Crystal	Space group	Functional	Result
Ti<sub>4</sub>SbAs<sub>2</sub>P	P-3m1, trigonal	r2SCAN	closest Ti–P contact distance 2.46 Å; closest Ti–As contact distance 2.59 Å; closest Ti–Sb contact distance 2.78 Å
BaSrAl<sub>2</sub>Si<sub>2</sub>	P-3m1, trigonal	r2SCAN	closest Al–Si contact distance 2.47 Å; closest Sr–Si contact distance 3.41 Å; closest Ba–Al contact distance 3.56 Å
SrInAl	Pnma, orthorhombic	r2SCAN	closest In–Al contact distance 2.85 Å; closest Sr–Al contact distance 3.34 Å
Na<sub>3</sub>Nd<sub>2</sub>PmTe<sub>6</sub>	C2/m, monoclinic	r2SCAN+rVV10	closest Pm–Te contact distance 3.16 Å; closest Nd–Te contact distance 3.17 Å; closest Na–Te contact distance 3.22 Å
HfRh<sub>5</sub>Al<sub>4</sub>	P4/mmm, tetragonal	r2SCAN	closest Rh–Al contact distance 2.56 Å; closest Hf–Rh contact distance 2.84 Å
CeHfGe<sub>2</sub>O<sub>8</sub>	I-4m2, tetragonal	r2SCAN	closest Ge–O contact distance 1.74 Å; closest Hf–O contact distance 2.15 Å; closest Ce–O contact distance 2.24 Å
CaYbAsBr	R3m, rhombohedral	r2SCAN+rVV10	closest Yb–As contact distance 2.84 Å; closest Ca–As contact distance 2.88 Å; closest Yb–Br contact distance 3.12 Å
Ag<sub>2</sub>Al<sub>3</sub>	Immm, orthorhombic	r2SCAN	closest Ag–Al contact distance 2.70 Å; shortest Al–Al distance 2.77 Å
MnPd3Cu2	P-3m1	r2SCAN	closest Pd–Cu contact distance 2.58 Å; closest Mn–Pd contact distance 2.61 Å
CdPdRh2O6	Cmmm	r2SCAN	closest Rh–O contact distance 1.97 Å; closest Pd–O contact distance 1.98 Å; closest Cd–O contact distance 2.33 Å
tetragonal BaNiPdSn2	I-4m2	r2SCAN	closest Ni–Sn contact distance 2.61 Å; closest Pd–Sn contact distance 2.61 Å; closest Ba–Ni contact distance 3.64 Å
Cu<sub>5</sub>Zn<sub>5</sub>Ga<sub>2</sub>	R-3m, rhombohedral	r2SCAN	closest Cu–Ga contact distance 2.42 Å; closest Cu–Zn contact distance 2.44 Å